With DFT-PBEsol, we obtain for Mn substituting for Fe in SrLaFeSnO6 [Pc] (1 in 4) (remark: not the ground state) a total magnetization of the cell of 17 μB and a largest atomic spin magnetic moment of 3.724 μB.
Calculations on Nb substituting for Sn in ilmenite-type calcium metastannate (1 of 8 replaced) with mBEEF yield a total magnetization of the cell of 1 μB and a largest atomic spin magnetic moment of 0.689 μB.
Calculations on a neutral Br vacancy (site 2 of 2) in Cs₄HClBr₂ [P2/m, no. 10] (calculated in a cell of 32 atoms) with DFT (LDA) yield a total magnetization of the cell of 1 μB and a largest atomic spin magnetic moment of 0.229 μB.
Calculations on a neutral In vacancy (site 3 of 6) in AlIn₆As₂Sb₅ [Cm, no. 8] (calculated in a cell of 42 atoms) with r²SCAN+D4 (remark: doubtful) yield a total magnetization of the cell of 0.488 μB and a largest atomic spin magnetic moment of 0.051 μB.
With BEEF-vdW, we obtain for Sb substituting for Mg in Ba2MgMoO6 [Fm-3m] (1 in 4) a total magnetization of the cell of 2.924 μB and a largest atomic spin magnetic moment of 0.757 μB.
Calculations on Ag substituting for Cu in Zn-kapellasite (H₆Cu₃ZnO₆Cl₂) (1 of 6 replaced) with DFT-PBEsol (remark: doubtful: the moment doesn't fit the electron count, so bands are partly filled on this k-mesh) yield a total magnetization of the cell of 5.853 μB and a largest atomic spin magnetic moment of 0.632 μB.
Calculations on Ta substituting for Sc in monoclinic wolframite scandium orthoniobate (1 of 4 replaced) with r²SCAN+rVV10 yield a total magnetization of the cell of 2 μB and a largest atomic spin magnetic moment of 0.455 μB.
With DFT (LDA), we obtain for Mn substituting for Fe in KFeO₂ (potassium monoferrite) [I4̄2d, no. 122] (1 of 8 replaced) a total magnetization of the cell of 1 μB and a largest atomic spin magnetic moment of 3.667 μB.